Computed values

TaAgGe2 (space group P4/nmm) by HSE06 => density of electronic states g(E) within roughly 0.2 eV on either side of the Fermi level 0.273 states/eV per atom, Voigt–Reuss–Hill shear modulus 58.27 GPa, E_Hill 153.7 GPa, single-crystal elastic constant C11 219.7 GPa, single-crystal elastic constant C12 156.8 GPa, single-crystal elastic constant C13 89.16 GPa
CuGaW2O6 (space group R3), -0.8% biaxial strain in the (0001) plane by HSE06 => density of electronic states g(E) within roughly 0.2 eV on either side of the Fermi level 0.366 states/eV per atom, energy relative to the unstrained structure 1.286 meV atom⁻¹, half-trace of the in-plane stress tensor (compression negative) -2.588 GPa
TiNbRu3Al (space group Amm2) by HSE06 => density of electronic states g(E) within roughly 0.2 eV on either side of the Fermi level 0.116 states/eV per atom
CaMgAu2Si (space group I-4m2) by BEEF-vdW => density of electronic states g(E) within roughly 0.2 eV on either side of the Fermi level 0.542 states/eV per atom
La3FeSb (space group P4mm) by PBEsol => density of electronic states g(E) within roughly 0.2 eV on either side of the Fermi level 0.840 states/eV per atom, Voigt–Reuss–Hill shear modulus 25.56 GPa, E_Hill 66.30 GPa, single-crystal elastic constant C11 78.34 GPa, single-crystal elastic constant C12 35.89 GPa, single-crystal elastic constant C13 40.34 GPa
Ti3Zn2Ga (space group P4/mmm), -0.75% biaxial strain in the (001) plane by r2SCAN => density of electronic states g(E) within roughly 0.2 eV on either side of the Fermi level 0.894 states/eV per atom, energy relative to the unstrained structure 0.616 meV atom⁻¹, half-trace of the in-plane stress tensor (compression negative) -0.996 GPa
K (space group Im-3m), +1% biaxial strain in the (001) plane by optPBE-vdW => density of electronic states g(E) within roughly 0.2 eV on either side of the Fermi level 0.745 states/eV per atom, ⟨v_F⟩ 8.250 10⁵ m/s, Drude plasma energy ħω_p averaged over directions 4.215 eV, ħω_p,ab 4.216 eV, c-axis Drude plasma frequency 4.214 eV, product of resistivity and electron mean free path, averaged over directions 21.89 10⁻¹⁶ Ω m² [experimental value: unstrained K (Im-3m): plasma energy = 3.84 eV (300 K, extrapolated from infrared, Drude fit from infrared); unstrained K (bcc, Im-3m): plasma energy = 3.72 eV (optical)]
Ti5AlC2 (space group P-6m2), on the lattice of Zr5AlC2 by HSE06 => density of electronic states g(E) within roughly 0.2 eV on either side of the Fermi level 0.432 states/eV per atom
Lu2Ni2GeSi (space group P-6m2), same cell size and shape as La2Ni2GeSi by PBEsol => density of electronic states g(E) within roughly 0.2 eV on either side of the Fermi level 0.844 states/eV per atom, Drude plasma energy ħω_p averaged over directions 4.933 eV, ħω_p,ab 5.663 eV, c-axis Drude plasma frequency 2.977 eV, product of resistivity and electron mean free path, averaged over directions 10.52 10⁻¹⁶ Ω m², resistivity–mean free path product in the basal plane 8.439 10⁻¹⁶ Ω m²
XA-type Fe2CoSi, +1.5% (001) biaxial strain, out-of-plane dimension fixed by HSE06 (remark: doubtful: the run may have ended in a false, metastable or unconverged electronic or spin state) => density of electronic states g(E) within roughly 0.2 eV on either side of the Fermi level 0.501 states/eV per atom, spin polarization near E_F -51.42 %, maximum spin magnetic moment on a single atom 3.070 Bohr magnetons, energy relative to the unstrained structure -6.416 meV atom⁻¹, half-trace of the in-plane stress tensor (compression negative) 1.550 GPa
TiIrCu2 (space group P4/mmm) by LDA => density of electronic states g(E) within roughly 0.2 eV on either side of the Fermi level 0.857 states/eV per atom, ⟨v_F⟩ 2.681 10⁵ m/s
WNi2 (space group Immm) by LDA => density of electronic states g(E) within roughly 0.2 eV on either side of the Fermi level 0.607 states/eV per atom, ⟨v_F⟩ 4.162 10⁵ m/s
MgZr2Al (space group P4/mmm) by vdW-DF-cx => density of electronic states g(E) within roughly 0.2 eV on either side of the Fermi level 0.840 states/eV per atom, ⟨v_F⟩ 3.219 10⁵ m/s
SnTe2 (tin ditelluride) (space group P-3m1) by rVV10 => density of electronic states g(E) within roughly 0.2 eV on either side of the Fermi level 0.638 states/eV per atom, ⟨v_F⟩ 8.511 10⁵ m/s
Ca3MgCu2 (space group P4/mmm), ε_biax = -0.5% in the (100) plane by r2SCAN => density of electronic states g(E) within roughly 0.2 eV on either side of the Fermi level 0.786 states/eV per atom
NiP2 (nickel diphosphide) (space group Pnnm) by WC => density of electronic states g(E) within roughly 0.2 eV on either side of the Fermi level 0.257 states/eV per atom
YAu2Ga3 (space group P6/mmm), on the lattice of YRh2Ga3 by AM05 => density of electronic states g(E) within roughly 0.2 eV on either side of the Fermi level 0.269 states/eV per atom
HfIn (space group P4/nmm) by r2SCAN+SOC => density of electronic states g(E) within roughly 0.2 eV on either side of the Fermi level 0.646 states/eV per atom, ⟨v_F⟩ 4.218 10⁵ m/s
WC-type zirconium monosulfide (space group P-6m2), ε_biax = +2% in the (10-10) plane by r2SCAN => density of electronic states g(E) within roughly 0.2 eV on either side of the Fermi level 0.072 states/eV per atom, energy relative to the unstrained structure 12.03 meV atom⁻¹, half-trace of the in-plane stress tensor (compression negative) 5.399 GPa
AlBAsSb (space group Pmm2), ε_biax = +0.5% in the (001) plane by r2SCAN => density of electronic states g(E) within roughly 0.2 eV on either side of the Fermi level 0.034 states/eV per atom, energy relative to the unstrained structure 0.459 meV atom⁻¹, half-trace of the in-plane stress tensor (compression negative) 0.728 GPa
Y3GaSe2 (space group Immm), ε_biax = -1% in the (001) plane by HSE03 => density of electronic states g(E) within roughly 0.2 eV on either side of the Fermi level 0.170 states/eV per atom, energy relative to the unstrained structure 2.173 meV atom⁻¹, half-trace of the in-plane stress tensor (compression negative) -1.416 GPa
Ca2AuCuP2 (space group P-6m2), +0.5% biaxial strain in the (10-10) plane by r2SCAN => density of electronic states g(E) within roughly 0.2 eV on either side of the Fermi level 0.179 states/eV per atom, energy relative to the unstrained structure 0.429 meV atom⁻¹, half-trace of the in-plane stress tensor (compression negative) 0.701 GPa
HfTiRu2 (space group Fm-3m), -1.2% biaxial strain in the (001) plane by HSE06 => density of electronic states g(E) within roughly 0.2 eV on either side of the Fermi level 0.163 states/eV per atom, ⟨v_F⟩ 5.112 10⁵ m/s, energy relative to the unstrained structure 6.855 meV atom⁻¹, half-trace of the in-plane stress tensor (compression negative) -6.186 GPa
In2CO (space group I-42d) by vdW-DF-cx => density of electronic states g(E) within roughly 0.2 eV on either side of the Fermi level 0.123 states/eV per atom